Task: estimate the LAK on r²SCAN geometries result for an O atom (bonded to 1 In, 1 Ga and 1 Zn at 1.87 to 2.15 Å) in amorphous InGaZnO₄ cooled from the melt at 3 K/ps (defect-free quenched configuration #3) (remark: such values missed their lab check; a learned potential made the glass).
Answer: ¹⁷O quadrupole coupling constant (C_Q) 5.06 MHz